Simulation summary

At the PBEsol level, a (10-10)-oriented Al3PtY3Ge2 surface (space group P-62m) (6.0 Å thick) shows a surface energy of 1.29 J/m².
According to GW (G0W0@r2SCAN), Cd5S2SeTe2 (space group Cm) has a computed widest gap near the Fermi level of 1.135 eV and a computed gap between filled and empty levels of 1.135 eV.
According to LDA, a sheet of SiS (space group Cmc21) (4 layers) (remark: doubtful: the cells may differ in a second way, such as a distortion that only some of them made, so their differences needn't come from the stated change) has an ionization energy of 5.04 eV.
At the rVV10 level, GaCo2Fe (space group Fm-3m) shows a density of states within about 0.4 eV of the Fermi level of 0.466 states/eV per atom, a spin polarisation near the Fermi level of -1.40 % and a largest spin moment on one atom of 2.771 μB.
According to GAM, a neutral rubidium monovacancy in Cd2Rb2OSe2 (space group C2/m) (supercell size: 28 atoms) has a computed widest gap near the Fermi level of 1.567 eV and a computed gap between filled and empty levels of 0.000 eV.
At the PBEsol level, lithium incorporated on the copper sublattice in CuUAs2 (space group P4/nmm) (substitution level 1/8) shows a lattice constant a of 3.893 Å, a lattice constant c of 9.428 Å, a mean distance from the doped site to its 8 nearest neighbours of 2.628 Å and a change in volume per atom of 0.392 %.
At the PBEsol level, the (100) surface of Ca2CrN3 (space group P-1) (4.7 Å film) shows an electron affinity of 2.14 eV.
At the N12 level, PdPt4Ru (space group P4/mmm) shows a volume of 14.8 Å³ per atom.
According to HSE06, lead incorporated on the tin sublattice (next to 6 Sn) in BiSn8Ba3 (space group P3m1) (12.5% Pb doping) has a density of states within about 0.4 eV of the Fermi level of 0.432 states/eV per atom.
At the HSE06 level, Mg3CdZn2O6 (space group P-4m2) shows a computed widest gap near the Fermi level of 2.534 eV and a computed gap between filled and empty levels of 2.534 eV.
According to HSE06, Y2Cu2GeSn (space group P3m1) (remark: doubtful: it includes the strain energy of another functional's geometry) has a formation energy of -0.74 eV per atom.
At the r2SCAN level, P substituting for Te (site 2 of 2) in Y3SnTe2 (space group C2/c) (1 in 12) shows a lattice constant a of 7.573 Å, a lattice constant b of 13.10 Å, a lattice constant c of 7.566 Å, a mean distance from the doped site to its 6 nearest neighbours of 2.904 Å and a change in volume per atom of -1.258 %.